Calculated properties

At the r2SCAN+rVV10 level, monoclinic KSiHS in P2<sub>1</sub>/m, no. 11 shows a magnetization M of 0.00 Bohr magnetons per atom.

At the PET-MAD corrected by r2SCAN, by classical dynamics level, orthorhombic Li<sub>3</sub>AlSiO<sub>5</sub> in Pna2<sub>1</sub>, no. 33 (element: Li, temperature: 600, vacancies: 2) (remark: an upper limit) shows a base-10 logarithm of the lithium tracer diffusivity D* (or its upper bound) at 600 K and 2% vacancies on the Li sublattice, by MD using a DFT-corrected machine-learning potential of -8.03 cm²/s and a base-10 logarithm of the partial ionic conductivity of lithium at 600 K with 2% of Li sites unoccupied (value or upper bound) of -3.08 log₁₀ of S/cm.

According to r2SCAN, rhombohedral YWN<sub>3</sub> in R3c, no. 161 has a formation energy from the elements of -1.18 eV per atom.

At the r2SCAN level, Ba2Pd2H in Amm2 shows a density of 6.65 g/cm^3, an energy above the convex hull of competing phases of 111 meV atom⁻¹, a cohesive energy of 3.43 eV per atom and a DOS at the Fermi level of 0.22 per eV per atom.

At the r2SCAN+rVV10 level, TaOF3 in Immm (no spin) shows a calculated band gap of 3.39 eV.

At the HSE06+D3 level, rhombohedral PbCd(BO<sub>3</sub>)<sub>2</sub> in R-3, no. 148 shows a V/N of 11.1 Å3/atom.

At the r2SCAN level, ZnTe, doped with 10^19.86 cm⁻³ Li, grown at 1000 °C with anion share 0.5 shows a decimal logarithm of the hole number density per cubic centimetre of 19.72, a log₁₀ of the concentration of compensating charges in cm⁻³ of 18.72, a base-10 logarithm of the equilibrium solubility in cm⁻³ of 20.59 and a supersaturation Δμ of -0.167 eV.

At the r2SCAN level, orthorhombic LaDySi(1 0 1) surface in Pnma, no. 62 shows a WF of 2.75 eV.

At the r2SCAN level, orthorhombic Ni<sub>4</sub>SnGe<sub>3</sub> in Pmn2<sub>1</sub>, no. 31 shows a formation energy from the elements of -0.23 eV per atom.

At the RPBE level, the (001) surface of LaCo2GeSi in I4mm shows a N adsorption energy (RPBE) of -1.12 eV.

According to PBE, cubic LiPt<sub>2</sub>Al in Fm-3m, no. 225 has a magnetization M of 0.00 Bohr magnetons per atom.

At the r2SCAN level, chrysoberyl (beryllium aluminate) shows a magnetization M of 0.00 Bohr magnetons per atom.